Calculated properties

| crystal | space group | case | functional | remark | result |
|---|---|---|---|---|---|
| Ta2AgCuAl2 | No. 6 | point defect Nb_Ta (next to 2 Ag, 7 Al, 3 Cu and 4 Ta), 1 out of 12 | DFT-r2SCAN | - | unit cell dimension a 5.046 Å; length of lattice vector b 8.211 Å; unit-cell parameter c 5.104 Å; mean distance between the dopant and its 16 nearest neighbours 3.003 Å; per-atom volume change ΔV/V0 0.109 % |
| YRh3Cu2 | No. 191 | - | HSEsol | - | density of states within about 0.4 eV of the Fermi energy 0.648 states/eV per atom |
| KTlI2 | R-3m | (11-20) surface, 7.4 Å film | DFT-HSE06 | - | calculated band-gap energy 3.25 eV |
| Janus SnSSe | - | sheet, 2L | rev-vdW-DF2 | - | calculated lowest direct bandgap 1.096 eV |
| InAl2B3N6 | No. 8 | neutral point defect Va_Al (4-fold site), 36-atom simulation cell | PBEsol+SOC | doubtful: the moment doesn't fit the electron count, so bands are partly filled on this k-mesh | net spin magnetic moment per cell 1.92 μ_B; maximum local spin moment 0.364 μ_B; highest atom-resolved orbital moment mL in absolute value 0.000 μ_B |
| CuHf2Bi3 | P-4m2 | Hg substituting for Cu, 1 in 4 | HSE03 | - | density of states within about 0.4 eV of the Fermi energy 0.465 states/eV per atom |
| CaAg4ZnGa2 | No. 166 | - | PET-OMAD-S (machine-learned potential) | - | enthalpy of formation -0.15 eV per atom |
| HfTiGaC | No. 164 | - | r2SCAN+D3(BJ)-ATM | - | density of states within about 0.4 eV of the Fermi energy 0.335 states/eV per atom |